{"formula": "NiLuSi", "sg": "No. 194", "xc": "DFT-r2SCAN", "magnetic moment [μB/atom]": 0.0}
{"formula": "TaLiO2", "sg": "No. 194", "xc": "HSEsol", "calculated least direct gap [eV]": 2.73, "calculated band gap with spin-orbit coupling [eV]": 2.49, "density [g/cm³]": 9.86, "energy above competing phases [meV/atom]": -66}
{"formula": "HfSrSiO5", "sg": "No. 15", "xc": "DFT-HSE06", "calculated band gap [eV]": 6.5}
{"formula": "Tl5Te3(0 0 1) surface", "sg": "No. 140", "xc": "r²SCAN+rVV10", "ionization potential [eV]": 4.4}
{"formula": "Li4NH(1 0 1) surface", "sg": "No. 88", "xc": "DFT-r2SCAN", "surface energy [J/m2]": 0.7}
{"formula": "ZrTe2O8", "sg": "P21", "case": "no spin", "xc": "DFT-r2SCAN", "volume [Å³/atom]": 12}
{"formula": "Sr2BiInS5", "sg": "Cmc21", "case": "(021) surface", "xc": "r²SCAN+rVV10", "surface energy [J/m2]": 0.7}
{"formula": "Al2CuLiO4", "sg": "No. 164", "xc": "DFT-r2SCAN", "density [g/cm³]": 4.38, "energy above competing phases [meV/atom]": 2, "cohesive energy [eV/atom]": 5.63}
{"formula": "Be4PoSe3", "sg": "P3m1", "case": "interstitial H", "xc": "r²SCAN+rVV10, against HSE06's band edges", "formation energy of interstitial H⁺ at the valence-band top [eV]": 2.24}
{"formula": "Ta4LiB5", "sg": "No. 63", "xc": "DFT-r2SCAN", "formation energy [eV/atom]": -0.6}
{"formula": "Na23Sb7S32(1 0 1) surface", "sg": "No. 5", "xc": "DFT-r2SCAN", "surface energy [J/m2]": 0.3}
{"formula": "Sc8La8SbAsSe20Br2", "sg": "No. 1", "xc": "DFT-r2SCAN", "shear modulus [GPa]": 30, "Young's modulus [GPa]": 77}
{"formula": "Zr2NaN3(0001) surface", "sg": "No. 164", "xc": "DFT-r2SCAN", "ionization potential [eV]": 1.4}
{"formula": "Ca5Sn2Te8", "sg": "Immm", "xc": "DFT-HSE06", "calculated band gap [eV]": 0.0}
{"formula": "pyrite FeS2", "sg": "No. 205", "xc": "TASK", "calculated excess of the least direct gap over the band gap in TASK [eV]": 0.08}
{"formula": "TiGa2Ba4TeO12", "sg": "No. 12", "xc": "DFT-r2SCAN", "magnetic moment [μB/atom]": 0.0}
{"formula": "NiMg15Si16As32", "sg": "No. 3", "xc": "DFT-r2SCAN", "formation energy [eV/atom]": -0.4}
{"formula": "Fe5Ge2B(1 0 0) surface", "sg": "No. 140", "xc": "DFT-r2SCAN", "adsorption energy of O by r2SCAN [eV]": -0.49}
{"formula": "Cs6Br7", "sg": "No. 10", "xc": "r²SCAN+rVV10", "density [g/cm³]": 4.37, "energy above competing phases [meV/atom]": 15, "cohesive energy [eV/atom]": 3.05}
{"formula": "Al4CoNa", "sg": "No. 51", "xc": "DFT-r2SCAN", "bulk modulus [GPa]": 67}
{"formula": "OsCsO4", "sg": "No. 60", "xc": "r²SCAN+rVV10", "magnetic moment [μB/atom]": 0.0}
{"formula": "TaSbO5", "sg": "No. 9", "xc": "DFT-r2SCAN", "shear modulus [GPa]": 87, "Young's modulus [GPa]": 216}
{"formula": "ordered HfSb0.5As0.5", "sg": "No. 38", "xc": "DFT-r2SCAN", "bulk modulus [GPa]": 114}
{"formula": "PtSi2(3 3 1) surface", "sg": "No. 225", "xc": "DFT-r2SCAN", "surface energy [J/m2]": 0.9}
{"formula": "MgHf2N2Se2", "sg": "R-3m", "case": "(01-12) surface", "xc": "r²SCAN+rVV10", "surface energy [J/m2]": 1.1}
{"formula": "K3Na9BiNb3O16", "sg": "R3m", "case": "(13-41) surface", "xc": "DFT-r2SCAN", "surface energy [J/m2]": 0.5}
{"formula": "GeSi4As", "sg": "I41/a", "xc": "r²SCAN+D4", "density [g/cm³]": 3.44, "energy above competing phases [meV/atom]": 31}
{"formula": "RuBa2Ge3", "sg": "No. 189", "xc": "DFT-r2SCAN", "formation energy [eV/atom]": -0.5}
{"formula": "alpha-NiMoO4", "sg": "C2/m", "case": "(110) surface", "xc": "r²SCAN+U+rVV10", "remark": "about 1.2 eV less on a face of like energy", "semilocal ionisation energy [eV]": 7.97, "semilocal electron affinity [eV]": 4.86}
{"formula": "Sr6RbN12", "sg": "No. 139", "xc": "r²SCAN+rVV10", "largest atomic moment [μB]": 0.26, "magnetisation [T]": 0.00, "size of the spin polarisation at Fermi level [%]": 0.00}
{"formula": "Zn2P2S6", "sg": "C2/c", "xc": "r²SCAN+rVV10", "barrier to sliding [meV/Å²]": 0.58, "barrier to sliding, at the harder gap if there are two [meV/Å²]": 0.58}
{"formula": "VAcO4", "sg": "No. 88", "xc": "DFT-r2SCAN", "formation energy [eV/atom]": -3.3}